According to HSE, Sr2SiO4 (space group Fddd) has a calculated minimum direct energy gap of 5.926 eV.
At the GGA-PBEsol level, the (10-10) surface of Na2ThF6 (space group P321, no. 150) (20.7 Å film) shows a calculated minimum direct energy gap of 6.663 eV.
At the HSE level, orthorhombic Mg$_3$WN$_3$ (space group Cmcm) (remark: doubtful) shows a calculated minimum direct energy gap of 1.097 eV.
At the HSE level, the (100) surface plane of α-YSF (space group P4/nmm) (3.7 Å thick layer) shows a calculated minimum direct energy gap of 4.484 eV.
According to HISS+SOC, the (010) surface plane of monoclinic B$_4$PAs$_2$Sb (space group Cm) (3.4 Å thick layer) has a calculated minimum direct energy gap of 2.470 eV.
At the HSE level, the (100) surface plane of tetragonal Cs$_2$GeF$_2$Cl$_4$ (space group I4/mmm) (7.0 Å thick layer) shows a calculated minimum direct energy gap of 4.997 eV.
According to HSE, the (100) surface plane of orthorhombic ScAgSe$_2$ (space group P2$_1$2$_1$2$_1$) (6.0 Å thick layer) has a calculated minimum direct energy gap of 2.095 eV.
At the HSE06+D3 level, a sheet of BiInSb2Se6 (space group Cm) (2 layers) shows a calculated minimum direct energy gap of 1.269 eV and an orientationally averaged effective hole mass (harmonic average) of 0.807 m0.
According to r2SCAN+D4+SOC, a freestanding sheet of trigonal AlAsSiS (space group P3m1) (layer count 3) has a calculated minimum direct energy gap of 1.410 eV.
At the HISS level, the (11-20) surface plane of hexagonal CdSnS$_2$ (space group P6$_3$mc) (9.9 Å thick layer) shows a calculated minimum direct energy gap of 2.382 eV.
According to HISS, a film with its surfaces parallel to the (100) planes of PtSnSe (thickness ≈ 9 Å, Si substituted for the outermost Sn) has a calculated minimum direct energy gap of 0.776 eV.
According to HSE, the (010) surface plane of orthorhombic Na$_4$TlI$_5$ (space group Immm) (13.2 Å thick layer) has a calculated minimum direct energy gap of 4.226 eV.